Q: What does harmonic transition-state theory on r2SCAN+rVV10//rev-vdW-DF2 give for the elementary step SiHCl3* → SiCl3* + H* on the Si-terminated (10-12) surface of TaSi2 at a preadsorbed Si coverage of 7.9 nm⁻² (1.53 nm² surface supercell) (remark: the same calculation in rev-vdW-DF2 missed its lab check on clean surfaces' barriers)?
A: The 200 °C forward rate constant, log10(k/s⁻¹) is 5.6, the 300 °C forward rate constant, log10(k/s⁻¹) is 6.7, the 400 °C forward rate constant, log10(k/s⁻¹) is 7.4, the log10(k_rev/s⁻¹) at 300 °C, per site at unit coverages is 4.9 and the log10 of the fraction of gas-phase collisions with the surface that lead to reaction at 300 °C is -5.4.

Q: What does harmonic transition-state theory on rev-vdW-DF2 give for the reaction Rh(C2H4)2(acac)* → Rh(C2H4)2* + acac* on Rh(211) precovered with 11.2 H per nm² (1.78 nm² cell, acac: acetylacetonate) (remark: this method missed its lab check on clean surfaces' barriers; may be too fast, as any rise to the separated fragments isn't counted)?
A: The 200 °C forward rate constant, log10(k/s⁻¹) is 9.3, the 300 °C forward rate constant, log10(k/s⁻¹) is 10.1, the 400 °C forward rate constant, log10(k/s⁻¹) is 10.8 and the log10(sr) at 300 °C, with sr the reactive sticking coefficient without blocking by the layer is 0.0.

Task: estimate the harmonic transition-state theory on RPBE//rev-vdW-DF2 result for the reaction Mo(CH2CHCH2)Cp(CO)2* → Mo(cyclo[CCHCHCHCH])(CH2CHCH2)(CO)2* + H* on Mo(110) precovered with 9.1 NH per nm² (1.75 nm² surface supercell) (remark: the layer has a lower arrangement that the search missed; the barrier may be too high, as the path starts above the reactants' lowest state; the layer rearranges into a higher form than its reference, and a lower one may exist; may be too fast, as any rise to the separated fragments isn't counted; the reactant is unbound in this method, so this means little).
Answer: 200 °C forward rate constant, log10(k/s⁻¹) -15.6, 300 °C forward rate constant, log10(k/s⁻¹) -10.6 and 400 °C forward rate constant, log10(k/s⁻¹) -7.0

Task: estimate the harmonic transition-state theory on rev-vdW-DF2 result for N2H4(ads) → NH2NH(ads) + H(ads) on Ru(10-15) with 0.6 nm⁻² of preadsorbed para-cymene (1.69 nm² cell, cymene: p-cymene) (remark: this method missed its lab check on clean surfaces' barriers; the search may have missed a lower arrangement of the layer).
Answer: 200 °C forward rate constant, log10(k/s⁻¹) 8.7, 300 °C forward rate constant, log10(k/s⁻¹) 9.5, 400 °C forward rate constant, log10(k/s⁻¹) 10.1 and log10(k_rev/s⁻¹) at 300 °C, per site at unit coverages 5.0

Task: estimate the harmonic transition-state theory on optB88-vdW//rev-vdW-DF2 result for the reaction IrCp(CO)2* → Ir(cyclo[CCHCHCHCH])(CO)2* + H* on Ir(211) precovered with 7.7 NH per nm² (1.82 nm² surface supercell) (remark: the same calculation in rev-vdW-DF2 missed its lab check on clean surfaces' barriers; may be too fast, as any rise to the separated fragments isn't counted).
Answer: 200 °C forward rate constant, log10(k/s⁻¹) 4.7, 300 °C forward rate constant, log10(k/s⁻¹) 6.1, 400 °C forward rate constant, log10(k/s⁻¹) 7.2 and log10(sr) at 300 °C, with sr the reactive sticking coefficient without blocking by the layer 0.0

Q: What does harmonic transition-state theory on rev-vdW-DF2 give for the reaction Hf(CH3O)(MeCp)2(CH2)* → Hf(CH3O)(MeCp)2* + CH2* on Si-terminated HfSi(210) (axes b < c < a) (remark: this method missed its lab check on barriers)?
A: The 200 °C forward rate constant, log10(k/s⁻¹) is 1.7, the 300 °C forward rate constant, log10(k/s⁻¹) is 3.7, the 400 °C forward rate constant, log10(k/s⁻¹) is 5.1 and the log10(k_rev/s⁻¹) at 300 °C, per site at unit coverages is 2.4.

Task: estimate the harmonic transition-state theory on optB88-vdW//rev-vdW-DF2 result for the reaction AlH(CH3)2* → AlH(CH3)* + CH3* on Al/Cu-terminated η2-CuAl(001) (axes b < c < a) (remark: the same calculation in rev-vdW-DF2 missed its lab check on barriers; no saddle was found on the path).
Answer: 200 °C forward rate constant, log10(k/s⁻¹) 12.6, 300 °C forward rate constant, log10(k/s⁻¹) 13.0, 400 °C forward rate constant, log10(k/s⁻¹) 13.1, log10(k_rev/s⁻¹) at 300 °C, per site at unit coverages 8.5 and log10 of the fraction of gas-phase collisions with the surface that lead to reaction at 300 °C 0.0

Q: What does harmonic transition-state theory on rev-vdW-DF2 give for the reaction cyclo[CH2CH2CHCHCH]* → CpH* + H* on Si-terminated ZrSi2(021) (axes c < a < b) (remark: this method missed its lab check on barriers)?
A: The 200 °C forward rate constant, log10(k/s⁻¹) is 3.0, the 300 °C forward rate constant, log10(k/s⁻¹) is 4.8, the 400 °C forward rate constant, log10(k/s⁻¹) is 6.0 and the log10(k_rev/s⁻¹) at 300 °C, per site at unit coverages is 2.9.

Task: estimate the harmonic transition-state theory on RPBE//rev-vdW-DF2 result for CH3CH(CH2)NCHCNC(CH3)CH3(a) → CH3CH(CH)NCHCNC(CH3)CH3(a) + H(a) on CoSi2(110)-Co/Si.
Answer: 200 °C forward rate constant, log10(k/s⁻¹) 9.0, 300 °C forward rate constant, log10(k/s⁻¹) 9.7, 400 °C forward rate constant, log10(k/s⁻¹) 10.3 and log10(k_rev/s⁻¹) at 300 °C, per site at unit coverages 10.3

Q: What does harmonic transition-state theory on rev-vdW-DF2 give for SiIOCH(CH3)2(a) → SiOCH(CH3)2(a) + I(a) on Ti5Si3(0001)-Si/Ti (remark: this method missed its lab check on barriers; the program warned about an electronic state)?
A: The 200 °C forward rate constant, log10(k/s⁻¹) is 4.2, the 300 °C forward rate constant, log10(k/s⁻¹) is 5.7, the 400 °C forward rate constant, log10(k/s⁻¹) is 6.7 and the log10(k_rev/s⁻¹) at 300 °C, per site at unit coverages is -1.8.

Task: estimate the harmonic transition-state theory on rev-vdW-DF2 result for TiO(CH3CH(CH3)O)* → TiO* + CH3CH(CH3)O* on N/Ti-terminated TiN(100) (remark: this method missed its lab check on barriers).
Answer: 200 °C forward rate constant, log10(k/s⁻¹) -6.8, 300 °C forward rate constant, log10(k/s⁻¹) -3.4, 400 °C forward rate constant, log10(k/s⁻¹) -1.0 and log10(k_rev/s⁻¹) at 300 °C, per site at unit coverages 8.7

Task: estimate the harmonic transition-state theory on RPBE//rev-vdW-DF2 result for the reaction SiH2CH3* → CH3* + SiH2* on Mo/Si-terminated tetragonal MoSi2(110).
Answer: 200 °C forward rate constant, log10(k/s⁻¹) 0.0, 300 °C forward rate constant, log10(k/s⁻¹) 2.3, 400 °C forward rate constant, log10(k/s⁻¹) 3.9 and log10(k_rev/s⁻¹) at 300 °C, per site at unit coverages 6.3